Computed values

crystal & symmetry & system & theory & remark & result \\
\hline
HfO2 & Pca21 & vacancy of O, on the O site with 4 Hf neighbours at a mean 2.18 Å, net spin 0 μB at charge +2 and 1 μB at charge +1, in a metastable form at charge +1 & HISS & such barriers missed their lab check, and real ones can be far lower & Eb (Marcus), electron capture, q = +2 0.17 eV; classical barrier for hole capture at charge state +1 (configuration-coordinate diagram) 2.05 eV; Marcus hole-capture barrier, q = +1 1.32 eV \\
zinc blende Si0.5Ge0.5 & #216 & silicon vacancy, atomically ordered alloy, net magnetization 1 μB/cell (q = +1), 0 μB/cell (q = 0) & r2SCAN meta-GGA & the spin is unsure; from an extrapolated curve; such barriers missed their lab check, and real ones can be far lower & Eb (Marcus), electron capture, q = +1 0.88 eV; Marcus hole-capture barrier, q = 0 0.02 eV \\
Ge & - & single vacancy, μ_tot(q = -2) = 2 μB, μ_tot(q = -3) = 1 μB & HISS & the spin is unsure; such barriers missed their lab check, and real ones can be far lower & Eb (Marcus), electron capture, q = -2 0.08 eV; Marcus hole-capture barrier, q = -3 1.18 eV \\
beta-Si3N4 & - & antimony dopant on a silicon site, μ_tot(q = +1) = 0 μB, μ_tot(q = 0) = 1 μB & r2SCAN meta-GGA & one charge is never the lowest (negative U); such barriers missed their lab check, and real ones can be far lower & Eb (Marcus), electron capture, q = +1 0.26 eV; classical barrier for hole capture at charge state 0 (configuration-coordinate diagram) 0.57 eV; Marcus hole-capture barrier, q = 0 0.48 eV \\
α-quartz SiO2 & - & gold dopant on a silicon site, μ_tot(q = +1) = 2 μB, μ_tot(q = 0) = 1 μB & DD-r2SCAN & such barriers missed their lab check, and real ones can be far lower & Marcus hole-capture barrier, q = 0 0.21 eV \\
4H-SiC & P63mc & interstitial Ta, net spin 0 μB at charge +1 and 1 μB at charge 0 & HISS & a lower electronic state was found; other motions may carry the capture; such barriers missed their lab check, and real ones can be far lower & Eb (Marcus), electron capture, q = +1 0.07 eV \\
GaN (gallium nitride) & - & defect pair of a nitrogen vacancy and a silicon dopant on a gallium site, μ_tot(q = +3) = 1 μB, μ_tot(q = +2) = 0 μB, q = +3 in a metastable atomic configuration & DD-r2SCAN & one charge is never the lowest (negative U); the pair isn't bound at some charges; such barriers missed their lab check, and real ones can be far lower & Eb (Marcus), electron capture, q = +3 1.61 eV; classical barrier for hole capture at charge state +2 (configuration-coordinate diagram) 0.08 eV; Marcus hole-capture barrier, q = +2 0.08 eV \\
Si & - & chromium interstitial, μ_tot(q = +1) = 5 μB, μ_tot(q = 0) = 4 μB & DD-r2SCAN & such barriers missed their lab check, and real ones can be far lower & Eb (Marcus), electron capture, q = +1 0.03 eV \\
monoclinic ZrO2 & #14 & mercury dopant on a zirconium site, μ_tot(q = -3) = 1 μB, μ_tot(q = -4) = 0 μB & DD-r2SCAN & one charge is never the lowest (negative U); it has rearranged away from the named sites; the host also self-traps holes; such barriers missed their lab check, and real ones can be far lower & Marcus hole-capture barrier, q = -4 1.22 eV \\
InGaZnO4 (indium gallium zinc oxide) & #10 & platinum dopant on a gallium site, cation-ordered structure, total magnetic moment 1 μB for q = +2 and 0 μB for q = +1 & r2SCAN meta-GGA & one charge would lose its carrier to a band; from an extrapolated curve; such barriers missed their lab check, and real ones can be far lower & Eb (Marcus), electron capture, q = +2 0.61 eV; Marcus hole-capture barrier, q = +1 0.28 eV \\